{"compound": "SrAg2SiS4", "space_group": "I-42m", "system": "gap: HSE06, wavelength: 589, thickness: 500", "method": "r2SCAN+rVV10 with independent particles and HSE06's gap, where absorption reaches 1 per μm", "remark": "by direct transitions alone, 1.43 eV above the indirect gap", "absorption onset (α = 1 μm⁻¹) [eV]": 3.17}
{"compound": "SrPb2TeO6", "space_group": "R-3", "system": "gap: HSE06, wavelength: 589, thickness: 500", "method": "r2SCAN with independent particles and HSE06's gap, where absorption reaches 1 per μm", "remark": "by direct transitions alone, 0.05 eV above the indirect gap", "absorption onset (α = 1 μm⁻¹) [eV]": 4.34}
{"compound": "tetragonal lanthanum chromate(V) (LaCrO4)", "space_group": "I41/amd", "system": "gap: own, wavelength: 589, thickness: 500", "method": "r2SCAN with independent particles and r2SCAN's gap, where absorption reaches 1 per μm", "absorption onset (α = 1 μm⁻¹) [eV]": 1.88}
{"compound": "WSb2O6", "space_group": "Fmm2", "system": "gap: HSE06, wavelength: 589, thickness: 500", "method": "r2SCAN+D4 with independent particles and HSE06's gap, where absorption reaches 1 per μm", "remark": "by direct transitions alone, 0.95 eV above the indirect gap", "absorption onset (α = 1 μm⁻¹) [eV]": 4.16}
{"compound": "rhombohedral NbMo2Te5I", "space_group": "R3m", "system": "gap: HSE06, wavelength: 589, thickness: 500", "method": "r2SCAN+rVV10 with independent particles and HSE06's gap, where absorption reaches 1 per μm", "remark": "0.77 eV above the gap", "absorption onset (α = 1 μm⁻¹) [eV]": 1.30}
{"compound": "trigonal CaAlGeH", "space_group": "P3m1", "system": "gap: HSE06, wavelength: 589, thickness: 500", "method": "r2SCAN+rVV10 with independent particles and HSE06's gap, where absorption reaches 1 per μm", "remark": "by direct transitions alone, 0.78 eV above the indirect gap", "absorption onset (α = 1 μm⁻¹) [eV]": 1.78}
{"compound": "Li5Cr3O8", "space_group": "P1", "system": "gap: HSE06, wavelength: 589, thickness: 500", "method": "r2SCAN+U with independent particles and HSE06's gap, where absorption reaches 1 per μm", "absorption onset (α = 1 μm⁻¹) [eV]": 1.83}
{"compound": "tetragonal bismuth(III) oxyiodide", "space_group": "P4/nmm", "system": "gap: HSE06, wavelength: 589, thickness: 500", "method": "r2SCAN+rVV10 with independent particles and HSE06's gap, where absorption reaches 1 per μm", "remark": "by direct transitions alone, 0.52 eV above the indirect gap", "absorption onset (α = 1 μm⁻¹) [eV]": 2.85}